- Na$_2$FeF$_4$ (Cmmm): r2SCAN+rVV10 density 3.08 g/cm^3, decomposition energy (negative if stable) 74 meV per atom, energy of cohesion 4.23 eV/atom
- yttrium monoaluminate (P6$_3$cm): r2SCAN meta-GGA density 4.67 g/cm^3, decomposition energy (negative if stable) 97 meV per atom, energy of cohesion 6.79 eV/atom [experiment: YAlO3 (Pnma): density = 5.37 g/cm³ (298 K, Ce-activated)]
- CrNiB (Cmcm), no spin: r2SCAN meta-GGA density 7.48 g/cm^3, energy of cohesion 4.98 eV/atom, total density of states (TDOS) at E$_F$ 0.766 per eV per atom
- rubidium germanium tribromide (Imma): r2SCAN+rVV10 density 4.10 g/cm^3, decomposition energy (negative if stable) 22 meV per atom, energy of cohesion 3.03 eV/atom
- URhGa$_5$ (P4/mmm): r2SCAN meta-GGA density 9.05 g/cm^3, decomposition energy (negative if stable) -35 meV per atom, energy of cohesion 4.13 eV/atom, total density of states (TDOS) at E$_F$ 0.38 per eV per atom
- Ti$_3$GaB$_2$ (Pmmm): r2SCAN meta-GGA density 5.31 g/cm^3, decomposition energy (negative if stable) 57 meV per atom, energy of cohesion 5.62 eV/atom, total density of states (TDOS) at E$_F$ 0.36 per eV per atom
- TlBeF$_3$ (Pm$\bar{3}$m): DFT (PBE) density 7.53 g/cm^3, decomposition energy (negative if stable) 496 meV per atom, energy of cohesion 4.04 eV/atom
- Hf$_2$OsTe$_2$ (R$\bar{3}$m): r2SCAN meta-GGA density 10.13 g/cm^3, decomposition energy (negative if stable) 518 meV per atom, energy of cohesion 5.46 eV/atom, total density of states (TDOS) at E$_F$ 0.41 per eV per atom
- Ba5Sn3 (I4/mcm): r2SCAN meta-GGA density 4.90 g/cm^3, energy of cohesion 3.27 eV/atom, total density of states (TDOS) at E$_F$ 0.21 per eV per atom
- RbInSn2Se6 (Cmcm): r2SCAN+rVV10 density 4.61 g/cm^3, decomposition energy (negative if stable) 11 meV per atom, energy of cohesion 3.36 eV/atom [experiment: RbInSn2Se6 (trigonal): density = 4.832 g/cm³ (X-ray density)]
- Cs$_2$TlGaTe$_4$ (I$\bar{4}$2m): r2SCAN meta-GGA density 5.47 g/cm^3, decomposition energy (negative if stable) 31 meV per atom, energy of cohesion 2.70 eV/atom
- C15 LaOs2 (Fd-3m): DFT (PBE) density 14.80 g/cm^3, decomposition energy (negative if stable) 62 meV per atom, energy of cohesion 7.03 eV/atom, total density of states (TDOS) at E$_F$ 1.22 per eV per atom
- BaIrIn$_2$ (Cmcm), non-spin-polarized: r2SCAN meta-GGA density 8.81 g/cm^3, energy of cohesion 3.99 eV/atom, total density of states (TDOS) at E$_F$ 0.48 per eV per atom
- Cu$_2$TcOCl$_4$ (P4/m): r2SCAN+rVV10 density 3.42 g/cm^3, decomposition energy (negative if stable) 140 meV per atom, energy of cohesion 3.70 eV/atom, total density of states (TDOS) at E$_F$ 0.33 per eV per atom
- HfVCN (P4/nmm): r2SCAN meta-GGA density 10.01 g/cm^3, decomposition energy (negative if stable) 77 meV per atom, energy of cohesion 7.05 eV/atom, total density of states (TDOS) at E$_F$ 0.39 per eV per atom
- Na2CoH5 (P4/mmm): r2SCAN meta-GGA density 2.23 g/cm^3, energy of cohesion 2.55 eV/atom
- CsYI$_3$ (P6$_3$/mmc): r2SCAN+rVV10 density 4.58 g/cm^3, decomposition energy (negative if stable) 82 meV per atom, energy of cohesion 3.44 eV/atom
- CoRhP (P4/nmm): r2SCAN meta-GGA density 8.49 g/cm^3, decomposition energy (negative if stable) 52 meV per atom, energy of cohesion 5.12 eV/atom, total density of states (TDOS) at E$_F$ 0.37 per eV per atom
- Lu$_3$H$_2$O$_3$F (Imm2): r2SCAN+rVV10 density 9.47 g/cm^3, decomposition energy (negative if stable) 22 meV per atom, energy of cohesion 6.15 eV/atom
- AgAuF$_8$ (R$\bar{3}$): DFT (PBE) density 5.43 g/cm^3, decomposition energy (negative if stable) 66 meV per atom, energy of cohesion 2.33 eV/atom
- Cs$_2$Na(BF$_4$)F$_2$ (Amm2): r2SCAN meta-GGA density 3.97 g/cm^3, decomposition energy (negative if stable) 20 meV per atom, energy of cohesion 4.49 eV/atom
- K$_2$PdBr$_5$ (P4/mcc): r2SCAN+rVV10 density 3.72 g/cm^3, decomposition energy (negative if stable) 24 meV per atom, energy of cohesion 2.89 eV/atom
- MgFe(OH)$_4$ (P$\bar{3}$m1): r2SCAN+rVV10 density 3.07 g/cm^3, decomposition energy (negative if stable) 47 meV per atom, energy of cohesion 4.27 eV/atom
- KInSn$_2$ (C222$_1$): r2SCAN meta-GGA density 5.03 g/cm^3, decomposition energy (negative if stable) 12 meV per atom, energy of cohesion 2.71 eV/atom